{"formula": "the intermediate in the aqueous cleavage of the Ga-N bond of Ga(OH)2(H2O)-NHGa(OH)2(H2O) (a cluster model of GaN) by H2O2 (keeping its O-O bond)", "case": "3 further explicit waters, etchant at 1 mol/L, a path on which the metal first binds the new group; at this point: with the bond whole and a new group other than water on the metal", "xc": "ωB97M-V/SMD//B3LYP-D4", "WBI of the Ga–N bond to the leaving group": 0.52, "IAO atomic charge at the Ga centre [e]": 1.36, "intrinsic atomic orbital (IAO) charge of the departing nitrogen [e]": -0.95}
{"formula": "transition state 1 in the aqueous-phase Ga–N scission of the GaN model cluster GaCl2(H2O)-NH2 by HBr", "case": "3 further explicit waters, etchant at 1 mol/L, its parts already together, a path on which the metal first binds the new group; at this point: Ga-Br forms", "xc": "ωB97M-V/SMD//B3LYP-D4", "WBI of the Ga–N bond to the leaving group": 0.50, "IAO atomic charge at the Ga centre [e]": 0.96, "intrinsic atomic orbital (IAO) charge of the departing nitrogen [e]": -0.78, "WBI(Ga–Br, forming)": 0.38}
{"formula": "second transition state in the aqueous cleavage of the Ga-N bond of Ga(OH)2(H2O)-NHGa(OH)2(H2O) (a cluster model of GaN) by two HF", "case": "3 further explicit waters, etchant at 1 mol/L, its parts already together, a path on which the metal first binds the new group; at this point: Ga-F forms", "xc": "ωB97M-V/SMD//B3LYP-D4", "WBI of the Ga–N bond to the leaving group": 0.53, "IAO atomic charge at the Ga centre [e]": 1.35, "intrinsic atomic orbital (IAO) charge of the departing nitrogen [e]": -0.95, "WBI(Ga–F, forming)": 0.16}